{"formula": "ordered CdSe0.75Te0.25", "sg": "P3m1", "case": "-1.5% uniaxial strain along [0001]", "xc": "r2SCAN", "mean transverse strain [%]": 0.477}
{"formula": "Rb2N2O3S3", "sg": "Pm", "xc": "PBEsol", "energy of formation [eV/atom]": -0.54}
{"formula": "CsBr", "sg": "F-43m", "xc": "PBEsol", "density [g/cm³]": 2.735, "mean distance to the nearest neighbour [Å]": 3.475, "lattice constant a [Å]": 8.025, "shortest distance from Cs to another atom [Å]": 3.475, "experimental value": "CsBr (CsCl type, Pm-3m): density 4.438 g/cm³"}
{"formula": "vanadium molybdenum oxide (VMoO5)", "sg": "I4mm", "xc": "PBEsol", "energy of formation [eV/atom]": -2.08}